First-principles data

LAK on r²SCAN geometries run on amorphous InGaZnO4 (cooled at 3 K/ps), O atom (bonded to 1 Ga and 2 Zn; 2.00 Å from the defect) at interstitial H (charge +1; as a hydroxyl; nearest metals Zn at 2.4 Å, In at 2.6 Å, In at 2.7 Å, Zn at 2.9 Å and Zn at 3.0 Å) (remark: such values missed their lab check; a learned potential made the glass) finished: ¹⁷O C_Q = 4.10 MHz
r²SCAN with semicore states run on amorphous In-Zn-O with In:Zn = 1:1, O atom (bonded to 2 In and 2 Zn at 1.97 to 2.24 Å), defect-free, quenched sample 3 (remark: such values missed their lab check; a learned potential made the glass) finished: ¹⁷O C_Q = 2.15 MHz